First-principles data

| Compound | Symmetry | Method | Remark | Mixing energy relative to Cu3TaS4 and Cu3TaSe4 in the P-43m structure [meV/atom] |
|---|---|---|---|---|
| orthorhombic Cu3TaSe2S2 | Cmm2 | HSE06 | doubtful: it includes the strain energy of another functional's geometry | -2.700 |